Calculated properties

gaseous Mg(tBu) (name: (tert-butyl)magnesium) was studied in ωB97M-V//ωB97X-D3(BJ) (remark: not checked against measurements), where its electron affinity E(optimized neutral) − E(optimized anion) equals 0.99 eV.
Within ωB97M-V//ωB97X-D3(BJ), gaseous CFCCF (remark: not checked against measurements; a ground state's spin is unsure) is found to have an electron affinity E(optimized neutral) − E(optimized anion) of 1.62 eV.
gaseous SiN (name: silicon mononitride) was studied in r2SCAN-D4//ωB97X-D3(BJ) (remark: this method's mean absolute error is over its lab check's limit), where its electron affinity E(optimized neutral) − E(optimized anion) equals 2.75 eV.
Within B2GP-PLYP-D3(BJ)//ωB97X-D3(BJ), gaseous BF2Cl (name: chlorodifluoroborane) (remark: not checked against measurements; the ion is at best metastable) is found to have an electron affinity E(optimized neutral) − E(optimized anion) of -0.21 eV and a negative-ion vertical detachment energy of 1.54 eV.
gaseous Sc(SiH3)2 (name: bis(silyl)scandium) was studied in ωB97M-V//ωB97X-D3(BJ) (remark: not checked against measurements; a ground state's spin is unsure; spin-contaminated), where its electron affinity E(optimized neutral) − E(optimized anion) equals 1.45 eV.
gaseous SiF4(NHMe2) (name: (dimethylamine)tetrafluorosilicon) was studied in PBE0-D3(BJ)//ωB97X-D3(BJ) (remark: not checked against measurements; the ion is at best metastable; a dipole-bound anion wouldn't show in this basis), where its EA_ad (anion is a loosely bound fragment complex) equals -0.46 eV.
gaseous WO2H (name: hydridodioxotungsten) was studied in ωB97M-V//ωB97X-D3(BJ) (remark: not checked against measurements; a ground state's spin is unsure; spin-contaminated), where its electron affinity E(optimized neutral) − E(optimized anion) equals 2.20 eV and its negative-ion vertical detachment energy equals 2.60 eV.
gaseous C2F5Br (name: bromopentafluoroethane) was studied in PBE0-D3(BJ)//ωB97X-D3(BJ) (remark: not checked against measurements), where its electron affinity E(optimized neutral) − E(optimized anion) equals 1.09 eV and its negative-ion vertical detachment energy equals 3.12 eV.
Within PBE0-D3(BJ)//ωB97X-D3(BJ), gaseous Hf(MeCp)2Me(OMe) (name: methoxo(methyl)bis(methylcyclopentadienyl)hafnium) (remark: not checked against measurements; more diffuse functions might bind the anion more; the ion is at best metastable) is found to have an electron affinity E(optimized neutral) − E(optimized anion) of -0.30 eV and a negative-ion vertical detachment energy of 0.15 eV.
gaseous Ge(SiMe3)Cl2 (name: dichloro(trimethylsilyl)germanium) was studied in ωB97M-V//ωB97X-D3(BJ) (remark: not checked against measurements), where its electron affinity E(optimized neutral) − E(optimized anion) equals 2.64 eV.
gaseous TiCpMe (name: (cyclopentadienyl)(methyl)titanium) was studied in r2SCAN-D4//ωB97X-D3(BJ) (remark: not checked against measurements; a ground state's spin is unsure; more diffuse functions might bind the anion more), where its electron affinity E(optimized neutral) − E(optimized anion) equals 0.46 eV and its negative-ion vertical detachment energy equals 0.47 eV.
Within PBE0-D3(BJ)//ωB97X-D3(BJ), gaseous HfCp(NMe2)2 (name: (cyclopentadienyl)bis(dimethylamido)hafnium) (remark: not checked against measurements; more diffuse functions might bind the anion more; the ion is at best metastable) is found to have an electron affinity E(optimized neutral) − E(optimized anion) of 0.01 eV and a negative-ion vertical detachment energy of 0.04 eV.
Within ωB97M-V//ωB97X-D3(BJ), gaseous BH(NHMe) (name: hydrido(methylamido)boron) (remark: not checked against measurements) is found to have an electron affinity E(optimized neutral) − E(optimized anion) of 0.00 eV.
gaseous SF2Cl (name: chlorodifluorosulfur) was studied in r2SCAN-D4//ωB97X-D3(BJ) (remark: this method's mean absolute error is over its lab check's limit), where its electron affinity E(optimized neutral) − E(optimized anion) equals 3.19 eV.
Within PBE0-D3(BJ)//ωB97X-D3(BJ), gaseous MoO(Me-amd)2 (name: bis(N,N'-dimethylacetamidinato)oxomolybdenum) (remark: not checked against measurements; the ion is at best metastable; a dipole-bound anion wouldn't show in this basis) is found to have an electron affinity E(optimized neutral) − E(optimized anion) of -0.50 eV.
Within r2SCAN-D4//ωB97X-D3(BJ), gaseous Zr(NH2)3(NMe2) (name: triamido(dimethylamido)zirconium) (remark: not checked against measurements; more diffuse functions might bind the anion more; the ion is at best metastable) is found to have an electron affinity E(optimized neutral) − E(optimized anion) of -0.45 eV and a negative-ion vertical detachment energy of 0.22 eV.
gaseous SiH(NEt2) (name: (diethylamido)hydridosilicon) was studied in B2GP-PLYP-D3(BJ)//ωB97X-D3(BJ) (remark: not checked against measurements; more diffuse functions might bind the anion more), where its electron affinity E(optimized neutral) − E(optimized anion) equals 0.02 eV and its negative-ion vertical detachment energy equals 0.07 eV.
Within PBE0-D3(BJ)//ωB97X-D3(BJ), gaseous HfCl(NH3) (name: amminechlorohafnium) (remark: not checked against measurements; a ground state's spin is unsure; more diffuse functions might bind the anion more) is found to have an electron affinity E(optimized neutral) − E(optimized anion) of 0.28 eV and a negative-ion vertical detachment energy of 0.28 eV.
gaseous Zn(dmae)2 (name: bis(2-dimethylaminoethoxo)zinc) was studied in B2GP-PLYP-D3(BJ)//ωB97X-D3(BJ) (remark: not checked against measurements; the ion is at best metastable; a dipole-bound anion wouldn't show in this basis), where its electron affinity E(optimized neutral) − E(optimized anion) equals -0.55 eV.
gaseous IrCp(CO)(PH3) (name: carbonyl(cyclopentadienyl)(phosphine)iridium) was studied in PBE0-D3(BJ)//ωB97X-D3(BJ) (remark: not checked against measurements; the ion is at best metastable; a dipole-bound anion wouldn't show in this basis), where its electron affinity E(optimized neutral) − E(optimized anion) equals -0.07 eV.
gaseous SnMe3(SMe) (name: (methanethiolato)trimethyltin) was studied in B2GP-PLYP-D3(BJ)//ωB97X-D3(BJ) (remark: not checked against measurements; the ion is at best metastable), where its electron affinity E(optimized neutral) − E(optimized anion) equals -0.15 eV and its negative-ion vertical detachment energy equals 1.28 eV.
gaseous iBu (name: isobutyl radical) was studied in PBE0-D3(BJ)//ωB97X-D3(BJ) (remark: this method's mean absolute error is over its lab check's limit), where its electron affinity E(optimized neutral) − E(optimized anion) equals -0.07 eV.
gaseous NMe2 (name: dimethylaminyl radical) was studied in CCSD(T)//ωB97X-D3(BJ), where its electron affinity E(optimized neutral) − E(optimized anion) equals 0.51 eV.
gaseous PH2(SiH3) (name: (silyl)phosphine) was studied in PBE0-D3(BJ)//ωB97X-D3(BJ) (remark: not checked against measurements; the ion is at best metastable), where its electron affinity E(optimized neutral) − E(optimized anion) equals -0.48 eV and its negative-ion vertical detachment energy equals 0.71 eV.